1. Pt3Fe3Cu2 (Cmmm): HSE06 computed band gap 0.00 eV